DFT results

| crystal | functional | remark | distance to the closest W atom at the transition state for the easiest surface hop [Å] | adatom height at the transition state of the easiest hop, relative to the clean surface's outermost atom [Å] | QTAIM (Bader) charge at the saddle point of the lowest-barrier hop [e] | abs(m_s) of the adatom from Hirshfeld partitioning, saddle point of the lowest-barrier hop [μ_B] |
|---|---|---|---|---|---|---|
| single Mo adatom on W(110) with Pb in a quarter of its top layer | r²SCAN+rVV10 | the added element's arrangement is assumed | 2.25 | 1.24 | 0.20 | 1.97 |